With HSE, we obtain for Be<sub>Ga</sub>-Ca<sub>Ga</sub> in monoclinic gallium(III) oxide (charge -1, spin 1/2, on the Ga site with 4 O at a mean 1.84 Å and the Ga site with 6 O at a mean 2.00 Å, about C1 symmetry, nucleus: Be with 4 O at 1.63 to 1.73 Å, part of the defect, 1.73 Å from the atom with the most spin) a ⁹Be hyperfine tensor principal value of least absolute size of 0.95 MHz, a ⁹Be hyperfine eigenvalue with the intermediate magnitude of 4.75 MHz and a principal ⁹Be hyperfine coupling largest in magnitude of 5.44 MHz. With HSE, we obtain for B<sub>C</sub>-Be<sub>Si</sub> in 4H-silicon carbide (4H polytype, charge -2, spin 1/2, on the hexagonal site of Si and the quasi-cubic site of C, about Cs symmetry, nucleus: Be with 3 C at 1.85 Å and 1 B at 2.12 Å, part of the defect, 2.12 Å from the atom with the most spin) a ⁹Be hyperfine tensor principal value of least absolute size of -3.12 MHz, a ⁹Be hyperfine eigenvalue with the intermediate magnitude of -3.17 MHz and a principal ⁹Be hyperfine coupling largest in magnitude of -13.3 MHz.